## orthorhombic InZn5Rh4La2 in Cmmm
r2SCAN results
remark: doubtful: the cell and its end members may not have kept one structure
energy of mixing from LaRh2Zn3 and LaRh2In3 in the P6/mmm structure: 5.848 meV/atom